Simulation summary

1. YAgTe2 (space group C2/m): PBEsol on HSE06 bands with spin–orbit coupling electron mobility at 300 K (in the basal plane) 45.63 cm²/(V s), electron mobility at 300 K (along c) 11.90 cm²/(V s), hole mobility at 300 K (mean over directions) 215.8 cm²/(V s), hole mobility at 300 K (in the basal plane) 262.2 cm²/(V s), hole mobility at 300 K (along c) 123.0 cm²/(V s)
2. BGaP₂ (space group P4̄m2, No. 115), at p = 4 GPa: PBEsol on HSE06 bands with spin–orbit coupling (remark: doubtful) electron mobility at 300 K (in the basal plane) 1142 cm²/(V s), hole mobility at 300 K (along c) 974.3 cm²/(V s)